Simulation summary

Within DFT (LDA), LaMn2AlGaGe (No. 99) is found to have a D(E) averaged from about 0.2 eV below to about 0.2 eV above EF of 0.776 states/eV per atom, a spin polarization near the Fermi level of -63.90 % and a maximum local spin moment of 0.679 Bohr magnetons.

Within rMS-RPBEl, HfPtZn (No. 63) is found to have a D(E) averaged from about 0.2 eV below to about 0.2 eV above EF of 0.410 states/eV per atom.